compound; space group; system; functional; remark; energy of formation [eV]
InSc₆YN₈; Cmmm, #65; neutral nitrogen vacancy (next to 1 In, 4 Sc and 1 Y), vs. pure elements, 32 atoms/cell; PBE; -; 2.43
SnHfS₂Se₂; P3m1, #156; neutral antisite selenium on the sulfur sublattice (next to 3 Sn), vs. pure elements, 24 atoms/cell; PET-OMat-S (machine-learned potential); doubtful: it includes the strain energy of another functional's geometry; 0.12
TiZrHfN₃; P3m1, #156; neutral carbon interstitial, vs. pure elements, 24 atoms/cell; PBE; doubtful: it includes the strain energy of another functional's geometry; 4.45
VZrN₂; P3̄m1, #164; neutral zirconium vacancy, -4.5% biaxial strain in the (0001) plane of the ordered structure, 36-atom supercell, referenced to the pure elements; LDA; doubtful: it includes the strain energy of another functional's geometry; 2.59
A15 Nb₃Ge; -; neutral niobium vacancy, 32-atom cell, Nb-rich growth conditions; PET-MAD-S 1.6 (machine-learned potential); -; 1.90
NiS; P3̄m1, #164; neutral antisite sulfur on the nickel sublattice, 36-atom cell, Ni-rich growth conditions; PBE; -; 3.47
Mn₂CeGe₂; I4/mmm, #139; neutral cerium vacancy, vs. pure elements, 25 atoms/cell; PET-OMat-S (machine-learned potential); -; 3.59
CoMnNa₂As₂; P4̄m2, #115; neutral sodium vacancy, vs. pure elements, 24 atoms/cell; PBEsol; doubtful; 0.71
GeBi₂Sb₂Te₇; P3̄m1, #164; neutral antisite tellurium on the bismuth sublattice, vs. pure elements, 36 atoms/cell; rev-vdW-DF2; doubtful; 1.24
AlGaNi₈Y₂; Cmmm, #65; neutral antisite aluminum on the yttrium sublattice, vs. pure elements, 36 atoms/cell; SevenNet-0 (machine-learned potential); -; 1.52
GaAl5As6; Pmm2; neutral Al vacancy (site 2 of 3), 24-atom cell, from the pure elements; PBEsol; -; 3.83
SnSi2O6; C2; neutral O vacancy (site 3 of 3), 36-atom cell, from the pure elements; PBEsol; -; 3.55
ZrHfSi₂O₈; I4̄m2, #119; neutral oxygen vacancy (site 2 of 2), vs. pure elements, 36 atoms/cell; MACE-MPA-0 (machine-learned potential); -; 5.63
Al₉NbTi₂; C2/m, #12; neutral aluminum vacancy (site 5 of 5), vs. pure elements, 36 atoms/cell; PET-OMat-S (machine-learned potential); -; 2.24
PbSb2O3S3; Cm; neutral Sb vacancy, 27-atom cell, from the pure elements; LDA; doubtful: it includes the strain energy of another functional's geometry; 4.41
PtNiCuAl3; P4mm; neutral Pt vacancy, 24-atom cell, from the pure elements; r2SCAN; -; 1.47
Cu3SbSe4; I-42m; neutral Sb-on-Cu antisite (site 1 of 2), 32-atom cell, from the pure elements; LDA; doubtful: it includes the strain energy of another functional's geometry; 1.36
W₃Ti₃Sb₂; R32, #155; neutral tungsten vacancy, vs. pure elements, 32 atoms/cell; r2SCAN; doubtful: it includes the strain energy of another functional's geometry; 1.37
Ge₂SiN₄; Cc, #9; neutral hydrogen interstitial, vs. pure elements, 28 atoms/cell; r2SCAN+rVV10; doubtful: it includes the strain energy of another functional's geometry; 2.47
CsCl-type PbLi; -; neutral lithium vacancy, 32-atom cell, Pb-rich growth conditions; r2SCAN; doubtful; 0.24
L12 PdNi₃; -; neutral antisite palladium on the nickel sublattice, 32-atom cell, Pd-rich growth conditions; PET-OMat-S (machine-learned potential); -; 0.15
NbYB₄; Pmmm, #47; neutral niobium vacancy, vs. pure elements, 24 atoms/cell; PBE; doubtful: it includes the strain energy of another functional's geometry; 5.00
WGeSi; Amm2, #38; neutral germanium vacancy (next to 2 Ge, 3 Si and 5 W), vs. pure elements, 24 atoms/cell; PBE; doubtful: it includes the strain energy of another functional's geometry; 1.30
GaIn3O6; R3; neutral In vacancy (site 1 of 3), 40-atom cell, from the pure elements; PBEsol; -; 8.72
Mg₂SiO₄; Pbam, #55; neutral native magnesium interstitial, vs. pure elements, 28 atoms/cell; PBEsol; -; 7.13
BiRb₃; P6₃/mmc, #194; neutral bismuth vacancy, 24-atom cell, Rb-rich growth conditions; SevenNet-0 (machine-learned potential); -; -0.43
AlB₂P₃; P3m1, #156; neutral aluminum vacancy, vs. pure elements, 24 atoms/cell; PET-OMat-S+D3(BJ) (machine-learned potential); -; 1.22
orthorhombic W₂C; -; neutral oxygen interstitial, 24-atom cell, W-rich growth conditions; PBEsol; -; 0.16
IrO₂; P4₂/mnm, #136; neutral native oxygen interstitial, 24-atom cell, O-rich growth conditions; LDA; doubtful: it includes the strain energy of another functional's geometry; 2.27
In3As2Sb; I-4m2; neutral As vacancy, 30-atom cell, from the pure elements; r2SCAN; doubtful: it includes the strain energy of another functional's geometry; 2.79
Mo₄S₃Se₂Te₃; Cm, #8; neutral molybdenum vacancy (next to 2 S, 2 Se and 2 Te), vs. pure elements, 24 atoms/cell; PET-OMAD-S (machine-learned potential); doubtful: it includes the strain energy of another functional's geometry; 4.29
GeSiO₄; P2₁, #4; neutral fluorine interstitial, vs. pure elements, 24 atoms/cell; PBEsol+D3(BJ); doubtful: it includes the strain energy of another functional's geometry; -0.05